RPBE run on (0001) Fe2Si surface in P-3m1 finished: RPBE adsorption energy of O = -0.201 eV
RPBE run on (010) wurtzstannite Cu2ZnSnS4 surface finished: RPBE adsorption energy of O = 2.26 eV, E_ads of OH (RPBE) = 1.30 eV, E_ads(O) − E_ads(OH) (RPBE) = 0.96 eV
RPBE run on (01-18) Zr4CN3 surface in R-3m, slab: large finished: RPBE adsorption energy of O = -0.86 eV
RPBE run on FeCo6Zn3 in P21/m, (100) surface finished: RPBE adsorption energy of O = -0.05 eV, E_ads of CO (RPBE) = -1.45 eV, E_ads(O) − E_ads(CO) (RPBE) = 1.41 eV